Calculated properties

Task: estimate the hybrid DFT (HSE06) result for N-decorated O vacancy near the interface of amorphous HfO2 on amorphous In2O3 (5.4 angstroms inside the HfO2 (amorphous) from interface 1) (remark: one site in one model; a metastable level; the defect moves or rebonds away from this site; includes a wider rearrangement of the stack; this method missed its lab check).
Answer: Et − Ev (+2/+1), a-In2O3 1.55 eV

Task: estimate the optB88-vdW on rev-vdW-DF2 geometries result for an ordered monolayer of the phosphonic acid C6H6F9O3P (R-PO(OH)2 → RPO3H* + ½ H2, R = 1H,1H,2H,2H-perfluorohexyl) on clean Cu(100) (molecules packed at 3.16 per nm², 1 to a cell) (remark: not checked against measurements).
Answer: energy of reaction per attached molecule starting from the unfunctionalised substrate and the gas (negative if downhill) -2.24 eV

Task: estimate the DFT (r2SCAN) result for Hf on Ni's site in NiSi2 (Fm-3m).
Answer: Hf Bader charge 1.25 e, magnetic moment on the Hf atom 0 μB, relaxation volume 22.6 Å³ and shortest Hf-Si interatomic distance 2.51 angstrom

Task: estimate the PBEsol ΔSCF on r²SCAN+rVV10 geometries result for a surface Mo atom (bonded to 10 Mo, and to 2 C and Co of the adsorbate; 0.1 Å below the adsorbate-free surface's top heavy atom; one of 2 alike) beside the adsorbed product of the step CCTBA → CO* + C11H10Co2O5* (CCTBA dissociates at its Co-C bond) on bare Mo(110) (coverage 0.89 per nm²) (remark: its lab check passed, but had no case like this; the product may have lower forms).
Answer: Mo 3d5/2 binding energy (referenced to the Fermi level, calibrated to one measured line) 227.66 eV and Mo 3d5/2 binding energy shift relative to the substrate peak -0.24 eV

Q: What does PBEsol on r²SCAN geometries give for the Nb_Ti defect in titanium diboride (TiB2) (P6/mmm) (remark: not checked against measurements; may not be converged with the cell's size)?
A: The dissolution energy of Nb with elemental bulk Nb and Ti as reference states is 0.76 eV.

Task: estimate the DFT (r2SCAN) result for a Zn atom (bonded to 4 O; 3.29 Å from the defect) at interstitial H (charge +1; as a hydroxyl; nearest metals Zn at 2.3 Å, Zn at 2.5 Å, In at 2.7 Å, In at 2.7 Å and In at 2.7 Å) in indium zinc oxide (amorphous, 1 In per 2 Zn) (remark: not checked against measurements; a learned potential made the glass; without the cell's charged background, about 0.2 eV higher per unit of positive charge; with the core hole its sign may differ).
Answer: initial-state Zn 1s core-level binding energy shift relative to the Zn average in the defect-free film 0.17 eV and initial-state ΔBE(Zn 1s) vs. the same atom without the defect 0.04 eV

Q: What does hybrid DFT (HSE06) give for Ta on Al's site in GaAl3P4 (P-43m) (an ordered alloy, with the pure elements as reservoirs) (remark: a hybrid suits this metal reservoir poorly; not checked against measurements)?
A: The ΔHf (EF = E_VBM + Eg/2) is 2.51 eV, the stable charge state q at midgap EF is 1 e, the formation energy (charge +2, Fermi level at VBM) is 0.80 eV, the formation energy (charge +1, Fermi level at VBM) is 1.36 eV and the formation energy (charge 0, Fermi level at VBM) is 2.62 eV.

Task: estimate the DFT (r2SCAN) result for Be on Ga's site next to Ge on Ga's site in wurtzite GaN (P63mc) (in its lowest form at each charge) (remark: not checked against measurements).
Answer: algebraically smallest eigenvalue of Pij, the elastic dipole tensor, in the 0 charge state (positive if the crystal expands) -10.5 eV, median of the three elastic dipole tensor eigenvalues for the defect with charge 0 (positive when the crystal tends to expand) -10.2 eV and elastic dipole tensor, max. principal value (q = 0, > 0 for expansion) -9.3 eV